Computed values

bare Si(001) slab with the (2×1) reconstruction, band of the twist of SiH2 bonded to C and Ge (mixed with the rock of CH3 bonded to Si; one mode per cell) at the reacting site after the step SiH3CH3(g) → SiH2CH3* + H* (at neighbouring atoms of two dimers in one row (bare Si and bare Ge)), simulation cell of 2.4 nm²
functional: r2SCAN+rVV10
remark: the product may have lower forms
harmonic wavenumber: 606 cm-1
harmonic wavenumber with D in place of H: 434 cm-1

gallium(III) arsenide (GaAs), substitutional F on the As site (FAs), charge +1, spin 1/2, about Cs symmetry, nucleus: As with 4 Ga at 2.44 to 2.46 Å, 2.45 Å from the atom with the most spin, mean of 2 alike
functional: DD-PBE0 on HSE06 geometries
remark: this charge is never the stable one
quadrupole coupling eQVzz/h of ⁷⁵As: 19.4 MHz
net spin on the atom (in its Voronoi cell): 0.056 electrons

amorphous In-Ga-Zn-O (In:Ga:Zn = 10:1:1), O atom (bonded to 3 In and 1 Zn; 3.91 Å from the defect) at an O vacancy (charge 0; the missing O was bonded to 4 In; nearest metals In at 2.0 Å, In at 2.0 Å, In at 2.5 Å, In at 3.0 Å and Zn at 3.4 Å)
functional: HSE06 on r2SCAN geometries
remark: such values missed their lab check; a learned potential made the glass; it may ionize in a larger cell
quadrupole coupling C_Q of ¹⁷O: -2.56 MHz

the aqueous cleavage of the Si-H bond of SiH(SiH3)2-H (a cluster model of silicon) by HF with H3O⁺, 3 further explicit waters, etchant at 1 mol/L, its parts already together, direct path with no adduct
functional: LC-ωPBE-D3(BJ)/SMD//B3LYP-D4
remark: this method missed its lab check
Gibbs energy of the reactant complex relative to the separated reactants (25 °C): 29.3 kJ/mol
Gibbs energy of the transition state relative to the separated reactants (Si-F forms, Si-H breaks and 3 H transfers, 25 °C): 104.8 kJ/mol
Gibbs energy of the product complex relative to the separated reactants (25 °C): -20.3 kJ/mol

the reaction RuH(PF3)3* → RuH(PF3)2* + PF3* on Al-terminated RuAl(100)
functional: rev-vdW-DF2
remark: this method missed its lab check; only an estimate, as no saddle converged
activation barrier from the adsorbed reactant: 0.65 eV

freestanding Hf0.5Zr0.5O2 membrane with (101) faces and 8 cation layers, derived from the polar oIII polymorph (Pca2_1), bare faces, alternately stacked Hf and Zr planes, polar direction parallel to c
functional: HSE06 on r2SCAN+rVV10 geometries
remark: not checked against measurements; includes the effect of the field from its faces' net charge
excess energy per surface area (mean of both faces, relative to the crystal): 1.796 J/m²
energy relative to the bulk monoclinic (P21/c) phase: 582.1 meV per cation

oxygen vacancy near the a-HfO2/a-In3GaZn2O8 interface, a-HfO2 side, 5.5 Å from interface 1, site with 4 Hf nearest neighbors
functional: hybrid DFT (HSE06)
remark: one site in one model
net spin moment (charge state +2): 0.00 μB
shortest distance across the vacancy, Hf-Hf (charge state +2): 3.29 Å

alpha-quartz silicon dioxide (No. 154), Mg-N pair (MgSi–NO), charge 0, spin 1/2, about C1 symmetry, nucleus: Mg with 3 O at 1.84 to 2.30 Å and 1 N at 2.10 Å, part of the defect, 2.1 Å from the atom with the most spin
functional: hybrid DFT (HSE06)
quadrupole coupling eQVzz/h of ²⁵Mg: -21.4 MHz
field-gradient asymmetry η: 0.20
net spin on the atom (in its Voronoi cell): 0.000 electrons
net s spin on the atom (in its PAW sphere): -0.001 electrons
net p spin on the atom (in its PAW sphere): -0.001 electrons

the reaction CH3C(CH3)CH3* → CH3C(CH2)CH3* + H* on Ru/Si-terminated CsCl-type RuSi(110)
functional: harmonic transition-state theory on rev-vdW-DF2
remark: this method missed its lab check on barriers
log10 of the forward rate constant in s⁻¹ (200 °C): 10.4
log10 of the forward rate constant in s⁻¹ (300 °C): 11.1
log10 of the forward rate constant in s⁻¹ (400 °C): 11.5
log10 of the backward rate constant in s⁻¹ (300 °C, per site at unit coverages): 9.1

bare p(2x2) Ge(100) slab with buckled Ge–Ge dimers, band of the Hf-Cl stretch of Cl bonded to Ge and Hf (one mode per cell) at the reacting site after the step HfCl4 → HfCl3* + Cl*, simulation cell of 1.3 nm²
functional: rev-vdW-DF2
remark: not checked against measurements; the product may have lower forms
infrared intensity (per cell, field normal to the surface): 0.4 km/mol

the aqueous cleavage of the Si-O bond of Si(OH)F2-OSiH3 (a cluster model of SiO2) by HF with HCl, 3 further explicit waters, etchant at 1 mol/L, its parts already together, associative path
functional: PBE0-D3(BJ)/SMD//B3LYP-D4
remark: this method missed its lab check
Gibbs energy of the reactant complex relative to the separated reactants (25 °C): 20.5 kJ/mol
Gibbs energy of the first transition state relative to the separated reactants (Si-F forms and H transfer, 25 °C): 51.3 kJ/mol
Gibbs energy of the intermediate relative to the separated reactants (adduct, 25 °C): 30.6 kJ/mol
Gibbs energy of the second transition state relative to the separated reactants (Si-O breaks and H transfer, 25 °C): 46.6 kJ/mol
Gibbs energy of the product complex relative to the separated reactants (25 °C): 19.1 kJ/mol

P-for-S substitution in suspended single-layer GeS with puckered (phosphorene-like) structure
functional: hybrid DFT (HSE06)
remark: not checked against measurements
formation energy when neutral (from black P and α-S): 1.77 eV